freestanding Hf$_{0.5}$Zr$_{0.5}$O$_{2}$ membrane with (100) faces and 8 cation layers, derived from the tetragonal P42/nmc polymorph, indices based on a 3.6 × 3.6 × 5.2 Å unit cell, layered Hf/Zr ordering, 3 adsorbed NH$_{3}$ per face, 37 Å² surface cell by r2SCAN+rVV10 (remark: not checked against measurements; some molecules are loosely bound and turn easily; sensitive to the arrangement of H; the k-mesh can miss a band edge) -> electron affinity (from the bulk band edge, mean of both faces) 0.70 eV